Simulation summary

When K₃Ce₃HfS₈ [R3̄m, No. 166] is calculated with r²SCAN+rVV10, the splitting between the top valence band and the next same-spin band is 0.00 eV and the energy distance to the opposite-spin VBM is 0.03 eV.
We ran r²SCAN+U on ZnFeF₅ [P1̄, No. 2] and found that its splitting between the top valence band and the next same-spin band is 0.22 eV.
When CuZnF₅ [P2₁/c, No. 14] is calculated with DFT-r2SCAN, the splitting between the top valence band and the next same-spin band is 0.00 eV.
We ran r²SCAN+U on CsBaVF6 [Imma] and found that its splitting between the top valence band and the next same-spin band is 0.01 eV.
We ran DFT-r2SCAN on K₄AgCu₃F₁₂ [Im3̄m, No. 229] and found that its splitting between the top valence band and the next same-spin band is 0.00 eV.
When Na₃CoSc₃O₈ [R3̄m, No. 166] is calculated with r²SCAN+U, the splitting between the top valence band and the next same-spin band is 0.06 eV.
We ran r²SCAN+rVV10 on RbK₂PuBr₆ [P2₁/c, No. 14] and found that its splitting between the top valence band and the next same-spin band is 0.00 eV and its energy distance to the opposite-spin VBM is 1.85 eV.
When RbMn₂Br₆ [C2/m, No. 12] is calculated with r²SCAN+U+rVV10, the splitting between the top valence band and the next same-spin band is 0.44 eV.
When Mg₂Al₃CrS₈ [R3̄m, No. 166] is calculated with DFT-r2SCAN, the splitting between the top valence band and the next same-spin band is 0.00 eV.
When CoAl₂Br₈ [C2/m, No. 12] is calculated with r²SCAN+U+rVV10, the splitting between the top valence band and the next same-spin band is 0.00 eV.
We ran r²SCAN+U on monoclinic KCrF₃ and found that its splitting between the top valence band and the next same-spin band is 0.09 eV.
We ran DFT-r2SCAN on K2IrTe3O12 [C2/m] and found that its splitting between the top valence band and the next same-spin band is 0.19 eV.
We ran r²SCAN+U on orthorhombic LaFeO3 [Pnma] and found that its splitting between the top valence band and the next same-spin band is 0.00 eV.
When Cs₂Bi₂USe₆ [C2/m, No. 12] is calculated with r²SCAN+rVV10, the splitting between the top valence band and the next same-spin band is 0.00 eV.
When Ag₂OF₃ [P1̄, No. 2] is calculated with r²SCAN+rVV10, the splitting between the top valence band and the next same-spin band is 0.13 eV.
We ran r²SCAN+U+rVV10 on KTlFeBr₅ [C2/c, No. 15] and found that its splitting between the top valence band and the next same-spin band is 0.00 eV.